Simulation summary

DFT (r2SCAN) gives MgTi4N5 [No. 12] a ρ_calc of 4.98 g cm⁻³, an energy above the convex hull of competing phases of 5 meV per atom, a cohesive energy per atom of 6.24 eV per atom and a DOS(EF) of 0.36 per eV per atom.